We ran GGA-PBEsol on monoclinic NaLi₂I₃Br₆ [C2/m, monoclinic] and found that its hole eff. mass (directional harmonic avg.) is 1.130 mₑ, its highest Gamma-point phonon wavenumber of the calculated cell is 241.3 cm⁻¹ and its E_mix (ref. NaIBr₂ and LiIBr₂, both R3̄m) is -0.426 meV/atom.

When rhombohedral Rb₄CdP₂ [R3̄m, rhombohedral] is calculated with r²SCAN, the hole eff. mass (directional harmonic avg.) is 2.174 mₑ.

When rhombohedral BaB₂PbO₆ [R3̄, rhombohedral] is calculated with v2-sregTM, the hole eff. mass (directional harmonic avg.) is 2.866 mₑ.

When monoclinic AgInSSe [Cc, monoclinic] is calculated with r²SCAN, the hole eff. mass (directional harmonic avg.) is 0.260 mₑ.

When trigonal LiIrS₂ [P3̄m1, trigonal] is calculated with GGA-PBEsol, the hole eff. mass (directional harmonic avg.) is 0.743 mₑ, the modulus of rigidity (Hill average) is 45.23 GPa, the Hill-averaged Young's modulus is 114.5 GPa, the second-order elastic constant C11 is 204.5 GPa and the second-order elastic constant C12 is 68.38 GPa.

When monoclinic Ga₂AlAsSe₃ [Cm, monoclinic] is calculated with r²SCAN, the hole eff. mass (directional harmonic avg.) is 0.748 mₑ.

We ran r²SCAN on monoclinic Li₄AgAu₃Se₄ [C2/m, monoclinic] (remark: doubtful: it relaxed to a cell whose proportions differ from the given one's by over 8%) and found that its hole eff. mass (directional harmonic avg.) is 0.501 mₑ, its modulus of rigidity (Hill average) is 7.51 GPa, its Hill-averaged Young's modulus is 20.99 GPa, its Poisson's ratio (Voigt–Reuss–Hill average) is 0.397 and its vL (polycrystal) is 2.585 km s⁻¹.

When Ag5ScF8 [C2/m] is calculated with GGA-PBEsol (remark: doubtful), the hole eff. mass (directional harmonic avg.) is 2.855 mₑ.

We ran TASK on monoclinic GaAlB₂Sb₄ [Cm, monoclinic] and found that its hole eff. mass (directional harmonic avg.) is 0.127 mₑ.

We ran vdW-DF-cx on monoclinic Ca₂In₂I₃Cl₃ [Cm, monoclinic] (remark: doubtful) and found that its hole eff. mass (directional harmonic avg.) is 0.992 mₑ.

We ran GGA-PBEsol on orthorhombic LuCuOS [Cmme, orthorhombic] and found that its hole eff. mass (directional harmonic avg.) is 0.387 mₑ, its modulus of rigidity (Hill average) is 35.53 GPa, its Hill-averaged Young's modulus is 94.96 GPa, its Poisson's ratio (Voigt–Reuss–Hill average) is 0.336 and its vL (polycrystal) is 4.271 km s⁻¹.

When trigonal Mg₃Zn₂HgS₆ [P3m1, trigonal] is calculated with r2SCAN+rVV10, the hole eff. mass (directional harmonic avg.) is 0.566 mₑ.

We ran r2SCAN+D3(BJ) on AgAlGeSeS3 [P1] (remark: doubtful) and found that its hole eff. mass (directional harmonic avg.) is 1.347 mₑ.

We ran EV93 on tetragonal Th₄N₄BrF₃ [I4mm, tetragonal] and found that its hole eff. mass (directional harmonic avg.) is 1.273 mₑ.

We ran GGA-PBEsol on tetragonal MgHg₂Zn₂S₅ [I4̄m2, tetragonal] and found that its hole eff. mass (directional harmonic avg.) is 0.314 mₑ, its modulus of rigidity (Hill average) is 21.68 GPa, its Hill-averaged Young's modulus is 58.64 GPa, its second-order elastic constant C11 is 101.5 GPa and its second-order elastic constant C12 is 37.57 GPa.

When Mg2HgZnSe4 [Pmm2] is calculated with DFT-LDA (remark: doubtful), the hole eff. mass (directional harmonic avg.) is 0.300 mₑ.

When trigonal Ti₂CN₄ [P3̄m1, trigonal] is calculated with DFT-LDA, the hole eff. mass (directional harmonic avg.) is 0.811 mₑ, the modulus of rigidity (Hill average) is 24.70 GPa, the Hill-averaged Young's modulus is 71.16 GPa, the second-order elastic constant C11 is 240.1 GPa and the second-order elastic constant C12 is 175.4 GPa.

We ran SCAN on tetragonal SrLiN [I4mm, tetragonal] and found that its hole eff. mass (directional harmonic avg.) is 0.771 mₑ.

We ran r²SCAN on tetragonal YLuV₂O₈ [I4̄, tetragonal] and found that its hole eff. mass (directional harmonic avg.) is 2.174 mₑ, its modulus of rigidity (Hill average) is 65.99 GPa, its Hill-averaged Young's modulus is 174.1 GPa, its second-order elastic constant C11 is 269.0 GPa and its second-order elastic constant C12 is 131.0 GPa.

We ran r²SCAN on rhombohedral Cd₂InSbO₆ [R3, rhombohedral] and found that its hole eff. mass (directional harmonic avg.) is 2.380 mₑ.

When tetragonal Cs₃RbN₆I₂ [P4, tetragonal] is calculated with HSE (remark: doubtful), the hole eff. mass (directional harmonic avg.) is 1.493 mₑ.

We ran GGA-PBEsol on monoclinic Au₂AsPSe₈ [C2, monoclinic] and found that its hole eff. mass (directional harmonic avg.) is 0.525 mₑ.

When rhombohedral Sn₅SSe₂Te₂ [R3m, rhombohedral] is calculated with r²SCAN (remark: doubtful: the gap is so narrow that the bands may be inverted), the hole eff. mass (directional harmonic avg.) is 0.191 mₑ.

When monoclinic Mg₂Hg₂S₂SeTe [Cm, monoclinic] is calculated with r²SCAN (remark: doubtful), the hole eff. mass (directional harmonic avg.) is 0.495 mₑ.

When tetragonal RbAgSi₂ [P4/mmm, tetragonal] is calculated with AM05, the hole eff. mass (directional harmonic avg.) is 0.619 mₑ, the second-order elastic constant C11 is 11.17 GPa, the second-order elastic constant C12 is 4.66 GPa, the second-order elastic constant C13 is -0.38 GPa and the second-order elastic constant C33 is 139.3 GPa.

We ran rev-vdW-DF2 on K2Li2HfTe4 [C222] and found that its hole eff. mass (directional harmonic avg.) is 0.619 mₑ.

When tetragonal RbCdPO₄ [I4̄, tetragonal] is calculated with optB88-vdW (remark: doubtful), the hole eff. mass (directional harmonic avg.) is 6.364 mₑ.

We ran GGA-PBEsol on LiTiNO [Pmmn] and found that its hole eff. mass (directional harmonic avg.) is 0.374 mₑ, its modulus of rigidity (Hill average) is 111.7 GPa, its Hill-averaged Young's modulus is 269.9 GPa, its Poisson's ratio (Voigt–Reuss–Hill average) is 0.208 and its vL (polycrystal) is 8.789 km s⁻¹.

We ran optPBE-vdW on monoclinic PoTeSe₄ [C2, monoclinic] and found that its hole eff. mass (directional harmonic avg.) is 0.212 mₑ, its highest Gamma-point phonon wavenumber of the calculated cell is 176.7 cm⁻¹ and its E_mix (ref. TeSe₂ and PoSe₂, both C2) is 5.168 meV/atom.

When monoclinic Rb₂CdThSe₄ [P2/m, monoclinic] is calculated with r2SCAN+D3(BJ)+SOC, the hole eff. mass (directional harmonic avg.) is 0.698 mₑ.

We ran SCAN on trigonal Tl₂AgIrCl₆ [P3̄m1, trigonal] and found that its hole eff. mass (directional harmonic avg.) is 1.923 mₑ.

We ran TASK on orthorhombic ScGaAlN₃ [Imm2, orthorhombic] and found that its hole eff. mass (directional harmonic avg.) is 0.533 mₑ.